Simulation summary

Task: estimate the harmonic transition-state theory on rev-vdW-DF2 result for the reaction HCOOH* + O* → HCOO* + OH* on Ru(10-15) (remark: this method missed its lab check on barriers; the barrier may be too low, as DFT didn't follow the whole path).
Answer: log10 of the forward rate constant in s⁻¹ at 200 °C, per site at unit coverages 9.6, log10 of the forward rate constant in s⁻¹ at 300 °C, per site at unit coverages 10.2, log10 of the forward rate constant in s⁻¹ at 400 °C, per site at unit coverages 10.6 and log10 of the reverse rate coefficient in s⁻¹ per surface site at 300 °C, for unit coverages of the reacting species 2.2

Task: estimate the harmonic transition-state theory on rev-vdW-DF2 result for the loss of one H atom from adsorbed CH₃C(CH)CH₃ to the Mo(110) surface, leaving CH₃C(C)CH₃* and H* (remark: this method missed its lab check on barriers).
Answer: log10 of the forward rate constant in s⁻¹ at 200 °C 10.1, log10 of the forward rate constant in s⁻¹ at 300 °C 10.8, log10 of the forward rate constant in s⁻¹ at 400 °C 11.3 and log10 of the reverse rate coefficient in s⁻¹ per surface site at 300 °C, for unit coverages of the reacting species 5.6

Task: estimate the harmonic transition-state theory on optB88-vdW//rev-vdW-DF2 result for the reaction Al(N(CH3)2)2(iPr-amd)* → Al(N(CH3)2)(iPr-amd)* + N(CH3)2* on Al/Co-terminated CoAl(110) (iPr-amd: N,N'-diisopropylacetamidinate) (remark: the same calculation in rev-vdW-DF2 missed its lab check on barriers).
Answer: log10 of the forward rate constant in s⁻¹ at 200 °C 7.5, log10 of the forward rate constant in s⁻¹ at 300 °C 8.5, log10 of the forward rate constant in s⁻¹ at 400 °C 9.2, log10 of the reverse rate coefficient in s⁻¹ per surface site at 300 °C, for unit coverages of the reacting species 1.0 and log10 of the reactive sticking coefficient at 300 °C 0.0

Task: estimate the harmonic transition-state theory on RPBE//rev-vdW-DF2 result for SiF₂I₂* -> SiFI₂* + F* on PtSi(011) with Si termination, in the b < a < c setting (remark: a lower path, on which other bonds change too, may exist; further bonds break past the saddle; the reactant is unbound in this method, so this means little).
Answer: log10 of the forward rate constant in s⁻¹ at 200 °C 4.7, log10 of the forward rate constant in s⁻¹ at 300 °C 6.1 and log10 of the forward rate constant in s⁻¹ at 400 °C 7.1

Q: What does harmonic transition-state theory on optB88-vdW//rev-vdW-DF2 give for the reaction AlHCl2* → AlCl2* + H* on Al-terminated Al3Ta(110) (remark: the same calculation in rev-vdW-DF2 missed its lab check on barriers)?
A: The log10 of the forward rate constant in s⁻¹ at 200 °C is 6.4, the log10 of the forward rate constant in s⁻¹ at 300 °C is 7.8, the log10 of the forward rate constant in s⁻¹ at 400 °C is 8.7 and the log10 of the reactive sticking coefficient at 300 °C is 0.0.

Task: estimate the harmonic transition-state theory on RPBE//rev-vdW-DF2 result for the reaction SiClF2* → SiF2* + Cl* on Si-terminated CoSi2(111).
Answer: log10 of the forward rate constant in s⁻¹ at 200 °C 7.4, log10 of the forward rate constant in s⁻¹ at 300 °C 8.3, log10 of the forward rate constant in s⁻¹ at 400 °C 9.0 and log10 of the reverse rate coefficient in s⁻¹ per surface site at 300 °C, for unit coverages of the reacting species 11.0

Task: estimate the harmonic transition-state theory on rev-vdW-DF2 result for Ta(CH₃)(a) → Ta(CH₂)(a) + H(a) on the Si-terminated (101̄2) face of TaSi₂ (remark: this method missed its lab check on barriers; the barrier may be too low, as DFT didn't follow the whole path).
Answer: log10 of the forward rate constant in s⁻¹ at 200 °C 1.5, log10 of the forward rate constant in s⁻¹ at 300 °C 3.3, log10 of the forward rate constant in s⁻¹ at 400 °C 4.5 and log10 of the reverse rate coefficient in s⁻¹ per surface site at 300 °C, for unit coverages of the reacting species 6.5

Task: estimate the harmonic transition-state theory on optB88-vdW//rev-vdW-DF2 result for the elementary step Rh(CH₂CHCH₂)* → Rh(CH₂CHCH)* + H* on the Si-terminated (011) surface of MnP-type RhSi (axes b < a < c) (remark: the same calculation in rev-vdW-DF2 missed its lab check on barriers; the barrier may be too low, as DFT didn't follow the whole path).
Answer: log10 of the forward rate constant in s⁻¹ at 200 °C 0.8, log10 of the forward rate constant in s⁻¹ at 300 °C 2.9, log10 of the forward rate constant in s⁻¹ at 400 °C 4.3 and log10 of the reverse rate coefficient in s⁻¹ per surface site at 300 °C, for unit coverages of the reacting species 8.2

Q: What does harmonic transition-state theory on optB88-vdW//rev-vdW-DF2 give for the Rh(CH₂CHCH₂)₂ + O → Rh(CH₂CHCH₂)(CH₂CHCH) + OH reaction with all species adsorbed on Rh(211) (remark: the same calculation in rev-vdW-DF2 missed its lab check on barriers)?
A: The log10 of the forward rate constant in s⁻¹ at 200 °C, per site at unit coverages is -0.4, the log10 of the forward rate constant in s⁻¹ at 300 °C, per site at unit coverages is 2.1, the log10 of the forward rate constant in s⁻¹ at 400 °C, per site at unit coverages is 3.8 and the log10 of the reverse rate coefficient in s⁻¹ per surface site at 300 °C, for unit coverages of the reacting species is -0.8.

Q: What does harmonic transition-state theory on RPBE//rev-vdW-DF2 give for the reaction CH3N(C)CH2* → CH3NC* + CH2* on Ir(111) (remark: the barrier may be too low, as DFT didn't follow the whole path)?
A: The log10 of the forward rate constant in s⁻¹ at 200 °C is 6.7, the log10 of the forward rate constant in s⁻¹ at 300 °C is 8.0, the log10 of the forward rate constant in s⁻¹ at 400 °C is 8.9 and the log10 of the reverse rate coefficient in s⁻¹ per surface site at 300 °C, for unit coverages of the reacting species is 1.0.

Task: estimate the harmonic transition-state theory on optB88-vdW//rev-vdW-DF2 result for the reaction NbCp2* + H* → Nb(Cp)* + CpH* on Si-terminated NbSi2(10-12) (remark: the same calculation in rev-vdW-DF2 missed its lab check on barriers; a lower path, on which other bonds change too, may exist; the barrier may be far too high, as the path may not begin at the reactant's lowest pose; only an estimate, as no saddle converged).
Answer: log10 of the forward rate constant in s⁻¹ at 200 °C, per site at unit coverages -2.8, log10 of the forward rate constant in s⁻¹ at 300 °C, per site at unit coverages 0.0, log10 of the forward rate constant in s⁻¹ at 400 °C, per site at unit coverages 2.0 and log10 of the reverse rate coefficient in s⁻¹ per surface site at 300 °C, for unit coverages of the reacting species -8.8

Q: What does harmonic transition-state theory on optB88-vdW//rev-vdW-DF2 give for the reaction CH2OH* → CH2* + OH* on Al-terminated RuAl(100) (remark: the same calculation in rev-vdW-DF2 missed its lab check on barriers)?
A: The log10 of the forward rate constant in s⁻¹ at 200 °C is 9.2, the log10 of the forward rate constant in s⁻¹ at 300 °C is 10.0, the log10 of the forward rate constant in s⁻¹ at 400 °C is 10.6 and the log10 of the reverse rate coefficient in s⁻¹ per surface site at 300 °C, for unit coverages of the reacting species is 1.2.

Task: estimate the harmonic transition-state theory on r²SCAN+rVV10//rev-vdW-DF2 result for the reaction Cu(dmap)2* → Cu(CH3N(CH3)CH2C(CH3)O)(dmap)* + H* on Al-terminated θ-CuAl2(001) precovered with 21.9 Cu per nm² (1.83 nm² cell, dmap: 1-dimethylamino-2-propoxide) (remark: the same calculation in rev-vdW-DF2 missed its lab check on clean surfaces' barriers; the surface itself rearranges; a bond is so stretched that an adsorbate may be little more than its pieces; the layer has a lower arrangement that the search missed; the barrier may be far too high, as the path may not begin at the reactant's lowest pose; the layer rearranges into a lower form than its reference; the layer is metastable; may be too fast, as any rise to the separated fragments isn't counted).
Answer: log10 of the forward rate constant in s⁻¹ at 200 °C 0.7, log10 of the forward rate constant in s⁻¹ at 300 °C 3.0 and log10 of the forward rate constant in s⁻¹ at 400 °C 4.6

Task: estimate the harmonic transition-state theory on r²SCAN+rVV10//rev-vdW-DF2 result for the loss of one O atom from adsorbed OC(O)CFO to the Cu(111) surface, leaving CFC(O)O* and O* (remark: the same calculation in rev-vdW-DF2 missed its lab check on barriers).
Answer: log10 of the forward rate constant in s⁻¹ at 200 °C -10.5, log10 of the forward rate constant in s⁻¹ at 300 °C -6.6, log10 of the forward rate constant in s⁻¹ at 400 °C -3.9 and log10 of the reverse rate coefficient in s⁻¹ per surface site at 300 °C, for unit coverages of the reacting species 7.2

Q: What does harmonic transition-state theory on r²SCAN+rVV10//rev-vdW-DF2 give for the reaction Ti(CH3)2(Cp)* → Ti(CH3)(Cp)* + CH3* on Si-terminated C49-TiSi2(021) (axes a < c < b) (remark: the same calculation in rev-vdW-DF2 missed its lab check on barriers)?
A: The log10 of the forward rate constant in s⁻¹ at 200 °C is 4.1, the log10 of the forward rate constant in s⁻¹ at 300 °C is 5.6, the log10 of the forward rate constant in s⁻¹ at 400 °C is 6.6 and the log10 of the reverse rate coefficient in s⁻¹ per surface site at 300 °C, for unit coverages of the reacting species is -5.4.

Task: estimate the harmonic transition-state theory on RPBE//rev-vdW-DF2 result for the reaction Ni(acac)2* → Ni(acac)* + acac* on Al/Ni-terminated NiAl(110) precovered with 1.8 acac per nm² (1.64 nm² cell, acac: acetylacetonate) (remark: DFT didn't follow the whole path; may be too fast, as any rise to the separated fragments isn't counted; the reactant is unbound in this method, so this means little).
Answer: log10 of the forward rate constant in s⁻¹ at 200 °C 3.4, log10 of the forward rate constant in s⁻¹ at 300 °C 5.0 and log10 of the forward rate constant in s⁻¹ at 400 °C 6.2